Simulation summary

DFT (r2SCAN) run on Heusler ScPd₂Sn (space group No. 225), (110) surface, 4.6 Å thick finished: surface formation energy = 1.17 J/m²
DFT (r2SCAN) run on ZrSiP2 (space group P1), As substituting for P (next to 1 Si), 1 in 14 finished: density of states N(E) averaged over approximately E_F ± 0.4 eV = 0.076 states/eV per atom
hybrid DFT (HSE06) run on InGaF₆ (indium gallium fluoride) (space group No. 163), neutral O at an interstitial site, 48 atoms per supercell, pure elements as reference (remark: doubtful: it includes the strain energy of another functional's geometry) finished: formation energy = 3.02 eV
HSE03 run on Mo₂S₃Te (space group No. 10), neutral S monovacancy (site 1 of 3), supercell size: 24 atoms finished: calculated E_LUMO − E_HOMO = 0.171 eV